Simulation summary

vacant O site near the junction of SiO$_{2}$ with the (110) surface of Si, 5.0 Å into the amorphous SiO2 from interface 1, total charge 0, reaction: Si-Si + H2 → Si-H + H-Si by RPBE + transition-state theory with a kT/h prefactor (remark: one path at one site in one model; not checked against measurements) => base-10 logarithm of the zero-point-corrected forward rate in s⁻¹ at 125 °C -12.7, base-10 logarithm of the zero-point-corrected forward rate in s⁻¹ at 400 °C -2.0, log10 k_−1 (k_−1 in s⁻¹, reverse step, ZPE-corrected) at 125 °C -15.1, log10 k_−1 (k_−1 in s⁻¹, reverse step, ZPE-corrected) at 400 °C -3.4
missing O atom near the interface of SiO$_{2}$ on a relaxed Si$_{0.25}$Ge$_{0.75}$(001) substrate, 0.1 Å into the Si0.25Ge0.75 from interface 1, total charge 0, reaction: Si-Si + H2 → Si-H + H-Si by r²SCAN + transition-state theory with a kT/h prefactor (remark: one path at one site in one model; may include a change elsewhere in the stack; the reactants have a lower arrangement; not checked against measurements) => base-10 logarithm of the zero-point-corrected forward rate in s⁻¹ at 125 °C -14.7, base-10 logarithm of the zero-point-corrected forward rate in s⁻¹ at 400 °C -3.2
a Si dangling bond (backed by two Si and one O) near the interface of HfSiO4 on Si(001), 0.7 Å into the Si from interface 1, the upper (001) face of Si against HfSiO4, total charge 0, reaction: Si-H → bare Si + H in a nearby bond by RPBE + transition-state theory with a kT/h prefactor (remark: one path at one site in one model; the same calculation in HSE06 missed its lab check) => base-10 logarithm of the zero-point-corrected forward rate in s⁻¹ at 125 °C -20.0, base-10 logarithm of the zero-point-corrected forward rate in s⁻¹ at 400 °C -6.3, log10 k_−1 (k_−1 in s⁻¹, reverse step, ZPE-corrected) at 125 °C 3.7, log10 k_−1 (k_−1 in s⁻¹, reverse step, ZPE-corrected) at 400 °C 7.7
SiO2 on Si0.75Ge0.25(110) strained to Si, Si dangling bond (backed by three Si, a centre of the Pb family) near the interface, 0.9 Å into the Si0.75Ge0.25 from interface 1, total charge 0, reaction: Si-H + H2O → Si-OH + H2 by r²SCAN + transition-state theory with a kT/h prefactor (remark: one path at one site in one model; not checked against measurements) => base-10 logarithm of the zero-point-corrected forward rate in s⁻¹ at 125 °C -4.5, base-10 logarithm of the zero-point-corrected forward rate in s⁻¹ at 400 °C 2.9, log10 k_−1 (k_−1 in s⁻¹, reverse step, ZPE-corrected) at 125 °C -11.3, log10 k_−1 (k_−1 in s⁻¹, reverse step, ZPE-corrected) at 400 °C -1.2